First-principles data

* PdPtY2 [Fm-3m]: r2SCAN volume 21.2 Å³ per atom